First-principles data

DFT-r2SCAN predicts that FrCaBO₃ [#198] has a mean on-site interatomic force constant (IFC) for Fr of 34 N/m, a mean on-site interatomic force constant (IFC) for Ca of 157 N/m, a mean on-site interatomic force constant (IFC) for B of 604 N/m and a mean on-site interatomic force constant (IFC) for O of 279 N/m. r2SCAN+U gives NiSi(BO₃)₂ [#148] (at 600 K) a κ_lat of 11 W/m·K, a lattice thermal conductivity without isotope scattering of 11 W/m·K, a lattice thermal conductivity κL for 100 nm grains of 8.3 W/m·K, a lattice thermal diffusivity (D_lat) of 2.6 mm²/s, a constant-volume heat capacity of 4.20 MJ/(m³ K) and a heat-capacity-weighted relative anharmonic linewidth (% of phonon frequency) of 1.8.